Compound, System, Theory, Remark, Result
hydroxylated α-Al2O3 (0001) facet with bridge-bonded OH at a surface concentration of 15.3/nm², "Cl atom (in Cl5Si2; bonded to Si; accepting an H bond from O; Cl-Si 2.10 Å; one of 2 alike) of the adsorbed product of the step O-H* + Si2Cl6 → O-Si(SiCl3)Cl2* + HCl (SiCl3 = trichlorosilyl), coverage 0.73 per nm²", PBEsol ΔSCF on r²SCAN+rVV10 geometries, "its lab check passed, but had no case like this; the product may have lower forms", binding energy E_b of the chlorine 2p3/2 level with respect to the vacuum level of the surface without adsorbates (calibrated to one measured line) 203.33 eV
(0001) face of ruthenium with 25% of its hcp hollows filled by oxygen in a 2×2 superstructure, "Cl atom (bonded to Hf) of intact adsorbed HfCl4, coverage 0.99 per nm²", PBEsol ΔSCF on r²SCAN+rVV10 geometries, "its lab check passed, but had no case like this", Fermi-referenced Cl 2p3/2 XPS binding energy calibrated to a single measured peak 198.70 eV
"Mo(110), with half a layer of O in threefold hollows (2×1)", "Cl atom (bonded to Ta, and to 2 Mo of the surface; one of 2 alike) of intact adsorbed TaCl5, coverage 0.89 per nm²", RPBE ΔSCF on r²SCAN+rVV10 geometries, "its lab check passed, but had no case like this; at best metastable, as a reacted form is lower", Fermi-referenced Cl 2p3/2 XPS binding energy calibrated to a single measured peak 198.90 eV
clean Si(100)-p(2×2) with buckled dimers, "Cl atom (bonded to Si of the surface) of reacted TaCl5 (split into Cl4Ta (on Si) and Cl (on Si)), coverage 0.85 per nm²", HSE06 ΔSCF on r²SCAN+rVV10 geometries, "its lab check passed, but had no case like this; other products may be lower", binding energy E_b of the chlorine 2p3/2 level with respect to the vacuum level of the surface without adsorbates (calibrated to one measured line) 203.94 eV
a-Si3N4 with 4.3 NH2/nm² and 4.3 NH/nm², "Cl atom (bonded to B; one of 3 alike) of intact adsorbed BCl3, coverage 0.86 per nm²", HSE06 ΔSCF on r²SCAN+rVV10 geometries, "its lab check passed, but had no case like this; one small patch, and a learned potential made the glass; the surface is metastable, as it has a lower form", binding energy E_b of the chlorine 2p3/2 level with respect to the vacuum level of the surface without adsorbates (calibrated to one measured line) 202.84 eV
bare NiAl(110), "Cl atom (bonded to Al and Ni of the surface) of reacted SiMe2Cl2 (split into C2H6ClSi (on Al and Ni) and Cl (on Al and Ni)), coverage 1.08 per nm²", r²SCAN ΔSCF on r²SCAN+rVV10 geometries, "its lab check passed, but had no case like this; other products may be lower", Fermi-referenced Cl 2p3/2 XPS binding energy calibrated to a single measured peak 198.55 eV
clean monoclinic HfO2(-111) surface, "Cl atom (in Cl3Si; bonded to Si, and to Hf of the surface; one of 2 alike) of reacted SiCl4 (split into Cl3Si (on Hf and O) and Cl (on Hf)), coverage 0.76 per nm²", r²SCAN ΔSCF on r²SCAN+rVV10 geometries, "its lab check passed, but had no case like this; other products may be lower", binding energy E_b of the chlorine 2p3/2 level with respect to the vacuum level of the surface without adsorbates (calibrated to one measured line) 205.78 eV
adsorbate-free Ir (111) facet, "Cl atom (in ClP; bonded to P) of reacted PCl3 (split into ClP (on Ir) and 2 × Cl (on Ir)), coverage 0.98 per nm²", PBEsol ΔSCF on r²SCAN+rVV10 geometries, "its lab check passed, but had no case like this; other products may be lower", Fermi-referenced Cl 2p3/2 XPS binding energy calibrated to a single measured peak 198.88 eV